First-principles data

* AgZnPS4 (I-4): PET-OMat-S+D3(BJ) (machine-learned potential) wavenumber of the lowest-lying optical phonon at the Brillouin zone centre (negative if imaginary) 53.77 1/cm
* tetragonal MgScIrPt (P4mm), v$_\text{Mg}$[0] defect, 32-atom supercell, elemental reference states: MACE-MPA-0 (machine-learned potential) formation enthalpy 2.67 eV